1. In3Ga2AlN6 (Pmm2): PET-OMat-S (machine-learned potential) (remark: without LO-TO splitting) highest Γ-point phonon frequency 660 cm-1
2. H (P63/mmc), pressurized to 2 GPa: HSE06+BSE lowest direct exciton binding energy 2.100 eV, excitation energy of the lowest-lying bright excitonic state 7.219 eV, n(589 nm) with excitonic effects 1.525 [measured: H2 (solid, P63/mmc) at ambient pressure: refractive index 1.13 (at 514 nm, 4.4 K, parahydrogen)]
3. SrRu2Ge2 (I4/mmm): LAK average volume per atom 20.1 A^3/atom
4. LiAlS2 (I-42d): LDA electron band mass 0.41 m_0
5. RhAl3 (Cmcm): PBEsol (remark: without LO-TO splitting) highest Γ-point phonon frequency 391 cm-1
6. InGa3N2As2 (R3m): PET-OMat-S (machine-learned potential) average volume per atom 18.4 A^3/atom
7. RbLi7O4 (P-43m): MGGAC electron band mass 0.65 m_0
8. Ta3W4Ru (Pmm2): PBEsol ΔHf 0.08 eV per atom
9. MgBiS2Br (C2/m): HSE06 bulk modulus K 36 GPa
10. MgIr2Sn2 (P-3m1), under biaxial strain of -0.75% in the (11-20) plane: r2SCAN (remark: without LO-TO splitting) highest Γ-point phonon frequency 306 cm-1
11. CdSnTe2 (R-3m), lattice fixed to that of MgSnTe2: LDA DOS within ~0.2 eV of EF 0.288 states/eV per atom, mean Fermi speed 6.296 10⁵ m/s
12. RuIr7 (Fm-3m): PBEsol ΔHf -0.02 eV per atom
13. SrAu2CuSn (I-4m2): HSE06 DOS within ~0.2 eV of EF 0.329 states/eV per atom
14. ZrTa2Ru3 (P4/mmm): WC theoretical band gap 0.00 eV
15. WTaS3Se (P3m1): r²SCAN+rVV10 average volume per atom 19.4 A^3/atom
16. Cs2SeF2Br4 (I4/mmm): r2SCAN orientationally averaged electronic relative permittivity εr,∞ 3.289, orientationally averaged refractive index in the long-wavelength limit 1.814, double refraction (ne − no) -0.334